Calculated properties

| formula | space group | functional | result |
|---|---|---|---|
| Cu1 La1 Rh1 Y1 | Amm2 | r2SCAN meta-GGA | Rh–Cu nearest-neighbor distance 2.72 Å; La–Rh nearest-neighbor distance 2.99 Å; Y–Cu nearest-neighbor distance 2.99 Å |
| Gd1 O12 Y7 | I212121 | r2SCAN meta-GGA | shear modulus of elasticity 65.0 GPa; modulus of elasticity 170 GPa; Poisson's ratio 0.31; mass density 5.37 g/cm³; hydrostatic bulk modulus 148 GPa; universal anisotropic index 0.11 |
| Ag1 Pd5 Ti4 | P4/mmm | r2SCAN meta-GGA | Ti–Pd nearest-neighbor distance 2.69 Å; nearest-neighbour Ag–Ag distance 2.85 Å |
| C16H10HgN4O2 | P-1 | r²SCAN+rVV10 | formation energy from the elements -0.06 eV atom⁻¹ |
| Cu3Co3Te2O16 | P1 | r²SCAN+U shifted to the HSE06 gap | refractive index at 589 nm in a direction 17° from the a axis 2.94; real part of the refractive index at 589 nm with the electric field 29° off the b axis 2.73; refractive index at 589 nm at 54° to the c axis 2.99 |
| La4 Ru1 S1 Se2 | P2/m | r²SCAN+rVV10 | reflectivity (450 nm) 35 %; reflectivity (550 nm) 34 %; reflectivity (633 nm) 31 %; reflectivity (650 nm) 32 % |
| Ag4 Mg2 Sr3 | C2/m | r2SCAN meta-GGA | 11 component of the elastic stiffness tensor in Voigt notation 44.6 GPa; 12 component of the elastic stiffness tensor in Voigt notation 34.9 GPa; 13 component of the elastic stiffness tensor in Voigt notation 23.3 GPa; 22 component of the elastic stiffness tensor in Voigt notation 58.7 GPa; 23 component of the elastic stiffness tensor in Voigt notation 26.3 GPa; 33 component of the elastic stiffness tensor in Voigt notation 56.5 GPa |
| Cl6 Na1 Pt1 Rb1 | P312 | r²SCAN+rVV10 | Pt–Cl nearest-neighbor distance 2.33 Å; Na–Cl nearest-neighbor distance 2.74 Å; Rb–Cl nearest-neighbor distance 3.23 Å |
| Bi1 La7 | Fm-3m | r2SCAN meta-GGA | ⟨q_Bader⟩(La) 0.24 e; ⟨q_Bader⟩(Bi) -1.67 e |
| C18H12Br2N2Pd | P-1 | r²SCAN+rVV10 | formation energy from the elements -0.02 eV atom⁻¹ |
| In2 Li3 O6 Pd1 | C2/m | r2SCAN meta-GGA | formation energy from the elements -1.63 eV atom⁻¹ |
| In4 Pd1 Y5 | P4/mmm | r2SCAN meta-GGA | number of electrons in occupied 5p states per In atom 2.3; occupied In 5p band centre relative to EF -2.20 eV |
| La1 Ni2 Sb2 | C2/m | r2SCAN meta-GGA | absorptive part ε2 of the interband dielectric function averaged from 800 to 2500 nm 25 |
| Pb3 Sr2 | P4/mbm | r2SCAN meta-GGA | ⟨q_Bader⟩(Sr) 1.35 e; ⟨q_Bader⟩(Pb) -0.90 e |
| Ga1 Rh2 Ti1 | I4/mmm | r2SCAN meta-GGA | small-sphere absorption in water over the 400–700 nm range 8.3 μm²/μm³; small-sphere absorption in water over the 700–1350 nm range 4.9 μm²/μm³ |
| Br6 Na1 Rb1 Re1 | P-31c | r²SCAN+rVV10 | absolute local spin moment on Re including SOC 1.93 μB |